{"formula": "amorphous phase of In-Ga-Zn-O with 1:2:1 cation stoichiometry", "case": "Zn atom (with a share of the trapped electrons; neighbours O at 1.96, 2.02 and 2.09 Å; nearest metal Zn at 2.55 Å; 1.59 Å from the defect) at an O vacancy (charge 0; the missing O was bonded to 1 Ga and 3 Zn; nearest metals Zn at 1.5 Å, Zn at 1.6 Å, Zn at 1.6 Å, Ga at 2.7 Å and In at 3.5 Å)", "xc": "HSE06 on r²SCAN geometries", "remark": "such values missed their lab check; a learned potential made the glass", "⁶⁷Zn NMR quadrupolar coupling parameter C_Q [MHz]": 20.3, "quadrupolar asymmetry": 0.36}
{"formula": "neutral Pd atom interacting with a neutral Cs atom in vacuum", "case": "pair energy minus the sum of the isolated-atom energies, lowest state found", "xc": "scalar-relativistic LDA", "remark": "not checked against measurements", "pair interaction energy at an interatomic distance of 1.4 Å [eV]": 42.02, "pair interaction energy at an interatomic distance of 1.5 Å [eV]": 25.84, "pair interaction energy at an interatomic distance of 1.6 Å [eV]": 15.34, "pair interaction energy at an interatomic distance of 1.8 Å [eV]": 4.129, "pair interaction energy at an interatomic distance of 2 Å [eV]": -0.377, "pair interaction energy at an interatomic distance of 2.2 Å [eV]": -1.985}
{"formula": "decomposition of surface-bound CH3NHCH2CH2 to surface-bound CH3NHCH2CH and hydrogen adatom on Ni(111)", "xc": "harmonic transition-state theory on r²SCAN+rVV10//rev-vdW-DF2", "remark": "the same calculation in rev-vdW-DF2 missed its lab check on barriers", "log10 of the forward rate coefficient in s⁻¹ at 200 °C": 9.7, "log10 of the forward rate coefficient in s⁻¹ at 300 °C": 10.3, "log10 of the forward rate coefficient in s⁻¹ at 400 °C": 10.7, "lg(k_rev/s⁻¹) at 300 °C, site-normalised, unit coverages": 7.5}
{"formula": "gas-phase ion-pair formation e⁻ + SiEt(NMe2)2 → SiEt(NMe2)⁺ + NMe2⁻ + e⁻", "xc": "B2GP-PLYP-D3(BJ)//ωB97X-D3(BJ)", "remark": "not checked against measurements", "Eth (thermochemical, 0 K) [eV]": 9.16}
{"formula": "CsCl-type PdSc", "xc": "TASK", "remark": "not checked against measurements", "resistivity–mean free path product, constant-λ approximation [×10⁻¹⁶ Ω m²]": 7.86}
{"formula": "(201)[010] symmetric tilt grain boundary in θ-CuAl2", "xc": "GGA-PBEsol", "remark": "not checked against measurements", "work of separation [J m-2]": 2.61}
{"formula": "silicon-I", "case": "Zn_Si-Zn_Si complex, charge +1, spin 1/2, about C2h symmetry, nucleus: Si with 4 Si at 2.35 to 2.36 Å, 5.9 Å from the atom with the most spin, mean of 4 alike", "xc": "HSE", "remark": "probably depends on the cell's size; sensitive to the k-mesh", "spin density integrated over the atom's Voronoi cell [electrons]": 0.007, "p contribution to the site's PAW-sphere spin magnetisation [electrons]": 0.004}
{"formula": "amorphous indium gallium oxide with an atomic In:Ga ratio of 1:5", "case": "Ga atom (bonded to 5 O; 3.49 Å from the defect) at interstitial H (charge +1; as a hydroxyl; nearest metals Ga at 2.3 Å, Ga at 2.6 Å, Ga at 2.6 Å, Ga at 2.7 Å and Ga at 2.9 Å)", "xc": "r²SCAN", "remark": "not checked against measurements; a learned potential made the glass; without the cell's charged background, about 0.2 eV higher per unit of positive charge; with the core hole its sign may differ", "Ga 1s binding energy shift in the initial-state approximation, relative to the Ga mean in the pristine film [eV]": 0.18, "initial-state Ga 1s core-level binding energy shift relative to the same atom in the defect-free structure [eV]": 0.22}
{"formula": "OH-terminated a-Al2O3 with 5.4 HCl/nm² adsorbed (rearranged structure)", "case": "cell area 1.11 nm²", "xc": "r²SCAN+rVV10", "remark": "a rebuilt layer, which a real surface needn't reach; from a provisional projection; one patch of a glass that a learned potential made", "mean ICOHP per Cl–Al bond, added Cl with 1 Al neighbours [eV]": -6.38, "avg. Cl-Al bond order from ICOBI, added Cl on 1 Al": 0.74}
{"formula": "F-terminated bixbyite In2O3(111) (10.1 F nm⁻²)", "case": "surface In atom (bonded to 4 F and 3 O; 2.1 Å below the surface's top heavy atom)", "xc": "PBEsol ΔSCF on r²SCAN+rVV10 geometries", "remark": "its lab check passed, but had no case like this; one of several forms of this termination; its calibration, in a metal, may not carry over", "In 3d5/2 binding energy (referenced to the vacuum level, calibrated to one measured line) [eV]": 451.35}
{"formula": "reaction in water of the OH⁻ anion with the silicon nitride model compound Si(NH2)F2-NHSiH3 to break the Si–N bond", "case": "extra explicit waters: 3, etchant: 1 M, mechanism: associative", "xc": "DLPNO-CCSD(T)/CBS//B3LYP-D4 plus ωB97M-V/SMD solvation", "remark": "this method missed its lab check; ωB97M-V's Si-N barriers are far below those from measured etch rates", "maximum Gibbs energy rise from the reactants or any minimum to a later transition state at 25 °C [kJ mol⁻¹]": 55.6, "log10 of the pseudo-first-order Eyring rate constant per bond in s⁻¹ at 25 °C and 1 mol/L etchant": 3.1}
{"formula": "antipolar orthorhombic Pbca ZrO2 with a strontium cation fraction of 3.12% and a compensating oxygen-vacancy concentration of 1.56% of O sites", "case": "coherent with the (111) plane of the polar phase at -1% biaxial strain, in its own most stable orientation, one SQS supercell (Zr31SrO63)", "xc": "r²SCAN", "remark": "not checked against measurements", "film energy relative to the polar orthorhombic phase (Pca2_1) film [meV per formula unit]": -14.1}